DFT results

Calculations on monoclinic Ba<sub>3</sub>La<sub>2</sub>(CO<sub>3</sub>)<sub>5</sub>F<sub>2</sub> [C2/m, No. 12] with HSE06 yield a theoretical minimum direct energy gap of 6.45 eV and a theoretical energy gap including spin-orbit interaction of 6.37 eV. Calculations on monoclinic Na<sub>4</sub>ZnMnO<sub>6</sub> [C2, No. 5] with HSE06 yield a theoretical minimum direct energy gap of 0.93 eV.